DFT results

B$_{4}$N$_{3}$P (No. 25) / GFN1-xTB (tight binding) / wavenumber of the lowest-lying optical phonon at the Brillouin zone centre (negative if imaginary): 311.9 cm⁻¹